First-principles data

crystal	space group	theory	result
Ba2MnO4	I4/mmm	r²SCAN	volume per atom 14.8 Å³/atom
Ca2RuIrO6	P21/c	r²SCAN	E_form -1.98 eV per atom
AgCuCdSiSe4	I-4	HSE06	theoretical lowest direct bandgap 1.38 eV; theoretical band gap with SOC 1.31 eV
NaBeAsO4	I-4	derived from diffusion Monte Carlo on cohesion (with LDA's fixed nodes) and from the RPA on formation and cohesion (on r2SCAN's orbitals)	cohesive energy missed by the RPA 0.20 eV per atom